Computed values

Calculations on CH3C(O)CHC(CH2)O* + H* formation from acetylacetonate (acac*) on Ni/Si-terminated NiSi(111) (acac: acetylacetonate) with harmonic transition-state theory on RPBE//rev-vdW-DF2 yield a log10 kf(200 °C) in s⁻¹ of 5.0, a log10 kf(300 °C) in s⁻¹ of 6.3, a log10 kf(400 °C) in s⁻¹ of 7.2 and a log10 of the reverse rate coefficient in s⁻¹ per surface site at 300 °C, for unit coverages of the reacting species of 4.9.
With r2SCAN+rVV10, we obtain for polar orthorhombic (Pca21) ZrO2 with La on 12.5% of the cation sites and compensating vacancies on 3.12% of the O sites ((001) film at +2% biaxial strain, one quasi-random Zr28La4O62 cell, single domain, axis 1 the long one and 3 along the polarization as counted from fluorite) (remark: not checked against measurements; the polar phase is strongly distorted) a C44 of 60 GPa, a C55 of 42 GPa and a C66 of 60 GPa.
Calculations on perovskite CaZrO3 ((001) film at +1% biaxial strain, space group P21/m, pseudocubic axes a ≤ b) with r2SCAN+rVV10 (remark: this method missed its lab check; r2SCAN+rVV10 missed a lab check of how strain shifts anatase's soft mode) yield a soft-mode frequency along the a axis of 122 cm^-1, an ω_soft (E ∥ b) of 85 cm^-1, a frequency of the soft mode polarized along c of 177 cm^-1, a relative contribution of the soft mode to the lattice dielectric constant along a of 0.16, a relative weight of the soft mode in the phonon part of the permittivity (E ∥ b) of 0.64 and a Δε_soft/ε_ion along c of 0.12.
With HSE06-D3(BJ)//r2SCAN+rVV10, we obtain for the reaction N-H* + HfCp2Me2 → N-Hf(C5H5)2Me* + CH4 (HfCp2Me2 = bis(cyclopentadienyl)dimethylhafnium) at a full inhibitor layer of acetylacetone (enol) (bound by Hacac + NH2* → C5H7O2* + NH3; 3.4 per nm²) on amorphous Si3N4 surface with 4.3 NH2 nm⁻² and 4.3 NH nm⁻² (1.16 nm² cell) (remark: not checked against measurements; from a constrained structure, not a true saddle; its edge-sharing tetrahedra may be unusually reactive; one patch of a glass that a learned potential made; the slab has a lower form) an energy of the transition state with respect to the separated reactants of 7.44 eV, a surface reaction barrier starting from the adsorbed state of 8.20 eV and a shift of the transition-state energy by the inhibitor, inhibited less uninhibited surface, each at its best site of 7.50 eV.
With PBEsol ΔSCF on r2SCAN+rVV10 geometries, we obtain for a surface Hf atom (bonded to 6 O, and to C of the adsorbate; 0.8 Å below the adsorbate-free surface's top heavy atom) beside intact adsorbed InMe3 on bare (-111) surface of monoclinic HfO2 (coverage 0.76 per nm²) (remark: its lab check passed, but had no case like this; less sure for a transition metal in a compound) a Hf 4f7/2 binding energy shift relative to the substrate peak of 0.04 eV.
With HSE06 on r2SCAN geometries, we obtain for a Zn atom (neighbours O at 1.93, 1.96 and 2.00 Å; nearest metal Zn at 2.86 Å; 1.95 Å from the defect) at an O vacancy holding one H (charge 0; as H on metal; the missing O was bonded to 1 In and 3 Zn; nearest metals In at 1.9 Å, Zn at 1.9 Å, In at 2.4 Å, In at 2.6 Å and Zn at 3.2 Å) in amorphous In-Zn mixed oxide with a molar In-to-Zn ratio of 1:2 (remark: not checked against measurements; a learned potential made the glass; it may ionize in a larger cell; the isotropic part lacks core polarization; this form is never the stable one in HSE06) a zinc-67 isotropic hyperfine constant of 207 MHz, a smallest-magnitude principal value of the ⁶⁷Zn hyperfine tensor of 199 MHz, a principal ⁶⁷Zn HFCC (middle in magnitude) of 200 MHz and a ⁶⁷Zn hyperfine coupling Azz (largest-magnitude principal value) of 223 MHz.
With PBEsol (partly with r2SCAN force constants) + T-matrix and Boltzmann transport, we obtain for a Mg-on-Zn substitution (MgZn) in ZnInGaO4 (R3m, No. 160) (ordered model, neutral, 1e20 defects/cm³) (remark: the same calculation in r2SCAN missed its lab check; the real, disordered material conducts heat much less well) a mean phonon-defect scattering rate at 0.5 THz (mass perturbation only) of 0.0022 ns⁻¹, a mean phonon-defect scattering rate at 1 THz (mass perturbation only) of 0.035 ns⁻¹, a mean phonon-defect scattering rate at 1.5 THz (mass perturbation only) of 0.18 ns⁻¹, a mean phonon-defect scattering rate at 2 THz (mass perturbation only) of 0.69 ns⁻¹, a mean phonon-defect scattering rate at 3 THz (mass perturbation only) of 8.7 ns⁻¹ and a mean phonon-defect scattering rate at 4 THz (mass perturbation only) of 20 ns⁻¹.
With transition-state theory on r2SCAN+rVV10, we obtain for one NH3 molecule in amorphous SiBCN (hydrogen content 8 at.%, cell composition Si28B24N54C8H10) (at one cell's bottleneck, in a ring of 4 Si, 5 B and 9 N atoms, centred 1.65 Å from the nearest atom of the undisturbed glass, closest contact N to H 1.84 Å) (remark: not checked against measurements; the glass is a bond-switching model; may hold only below about 10^-8 Pa; for the intact gas, which may also react with the glass; a lower path may be missing; uncertain by an order of magnitude or more; a real film may be far more permeable) a log10 of that cell's dilute-gas permeability in mol/(m s Pa) at 25 °C of -19.1.
Calculations on a F-on-O substitution neighboring a N-on-O substitution (FO–NO) in wurtzite ZnO (charge 0, atom: N with 4 Zn at 1.88 to 1.94 Å, part of the defect) with PBEsol ΔSCF on r2SCAN geometries (remark: such values missed their lab check) yield a N 1s core-level binding energy shift relative to substitutional N on the O site in charge state -1 of 0.55 eV.
Calculations on a Cu-on-Si substitution (CuSi) in sinoite (Si2ON2) with HSE06 yield a nearest-neighbour distance dNN of Cu (neighbour: O), charge -2 of 1.85 Å, an off-centre displacement of the Cu atom at charge -2 of 0.22 Å, a nearest-neighbour distance dNN of Cu (neighbour: N), charge -3 of 1.94 Å and an off-centre displacement of the Cu atom at charge -3 of 0.10 Å.
Calculations on an extra C atom in amorphous TiSi (mean over cells, at the most stable site) with r2SCAN (remark: a learned potential made the glass) yield a distance from C to the nearest host atom of 1.87 Å and a coordination number of C of 6.
With r2SCAN, we obtain for a Zn atom (bonded to 4 O; 3.08 Å from the defect) at an O vacancy holding two H (charge 0; as two H on metals; the missing O was bonded to 4 Zn; nearest metals Zn at 1.9 Å, Zn at 2.0 Å, Zn at 2.1 Å, Zn at 2.1 Å and Zn at 3.7 Å) in a-InGaZnO (In:Ga:Zn = 1:1:4) (remark: such values missed their lab check; a learned potential made the glass; includes a lasting rearrangement of the glass) a ⁶⁷Zn quadrupole coupling C_Q (eQV_zz/h) of 14.4 MHz and a quadrupolar asymmetry parameter ηQ of 0.33.